Calculated properties

| compound | space group | system | theory | remark | result |
|---|---|---|---|---|---|
| Cu2Ni5Ti | No. 139 | (001) plane strained biaxially by +0.8% | GAM | - | energy relative to the unstrained cell 0.145 meV/atom; mean in-plane stress, positive in tension 0.913 GPa |
| Mn3Sn | No. 225 | -4.5% [001] uniaxial strain, lateral dimensions fixed | HSE06 | not the ground state; doubtful | energy relative to the unstrained cell 7.444 meV/atom; uniaxial stress, positive in tension -3.245 GPa |
| HfZrO4 | P-4m2 | +2.4% biaxial strain in the (001) plane | PBEsol | - | energy relative to the unstrained cell 21.60 meV/atom; mean in-plane stress, positive in tension 13.13 GPa |
| Ca4SeSr2Te5 | No. 12 | [010] axis strained uniaxially by +2% | PET-OMat-S (machine-learned potential) | - | energy relative to the unstrained cell 2.114 meV/atom; uniaxial stress, positive in tension 1.001 GPa |